When the reaction SiH4* → SiH3* + H* on Ni/Si-terminated NiSi(111) precovered with 1.9 (Cp) per nm² (1.54 nm² cell) is calculated with rev-vdW-DF2 (remark: this method missed its lab check on clean surfaces' barriers; the surface itself rearranges), the activation barrier relative to the adsorbed reactant is 0.02 eV, the reverse activation barrier from the separately adsorbed products is 1.24 eV and the ETS relative to the gas-phase reactant is -0.24 eV.

We ran RPBE//rev-vdW-DF2 on the reaction Ir(MeCp)(chd)* → Ir(chd)* + (MeCp)* on Ir(111) (chd: 1,3-cyclohexadiene) (remark: the path may rise further; only an estimate, as no saddle converged; the reactant is unbound in this method, so this means little) and found that its activation barrier relative to the adsorbed reactant is 1.01 eV.